Computed values

## TiSnSr2O6 [P4mm, no. 99]
GGA-PBE results
enthalpy of formation: -2.67 eV/atom

## Bi4Sb2Te9 [C2/m, no. 12]
PET-OMat-S+D3(BJ) (machine-learned potential) results
enthalpy of formation: -0.19 eV/atom

## CuPt-ordered Ga2PAs
SCAN results
remark: doubtful: it includes the strain energy of another functional's geometry
enthalpy of formation: -0.41 eV/atom

## HfSiC2 [Cm, no. 8]
GGA-PBE results
enthalpy of formation: -0.09 eV/atom

## Bi2ScSbSe2Te4 [Pm], sheet, 1 layer
SevenNet-0+D3(BJ) (machine-learned potential) results
enthalpy of formation: -0.42 eV/atom

## Hf3S2Se2Te2 [C2/m, no. 12]
PBE+D3(BJ) results
enthalpy of formation: -1.26 eV/atom

## Ga3In2As5 [R3m, no. 160]
MACE-MPA-0 (machine-learned potential) results
enthalpy of formation: -0.28 eV/atom

## α-Si3N4 [P31c]
r²SCAN results
remark: doubtful: it includes the strain energy of another functional's geometry
enthalpy of formation: -1.32 eV/atom
lab value: formation enthalpy = -828.9 kJ/mol (α)

## In3Al3SbP2As3 [P31m]
SevenNet-0 (machine-learned potential) results
enthalpy of formation: -0.32 eV/atom

## TaNb4VN6 [P-6]
SCAN results
enthalpy of formation: -1.30 eV/atom

## In2SeS [Pmn2_1, no. 31]
PET-OMat-S (machine-learned potential) results
enthalpy of formation: -0.50 eV/atom

## α-CdSO4 [Pmn21]
GGA-PBE results
remark: doubtful: it includes the strain energy of another functional's geometry
enthalpy of formation: -1.35 eV/atom
lab value: formation enthalpy = -933.4 kJ/mol (single crystal, 298 K)

## Nb2Ta2YLa3O16 [C2, no. 5]
GGA-PBEsol results
enthalpy of formation: -3.27 eV/atom

## MoNbS4 [Cm, no. 8]
PBE+D3(BJ) results
enthalpy of formation: -1.09 eV/atom

## CSi5 [C2/m, no. 12]
GGA-PBE results
enthalpy of formation: 0.21 eV/atom

## TiHfSe2Te2 [P2/m, no. 10]
PET-OMat-S (machine-learned potential) results
remark: doubtful: it includes the strain energy of another functional's geometry
enthalpy of formation: -0.95 eV/atom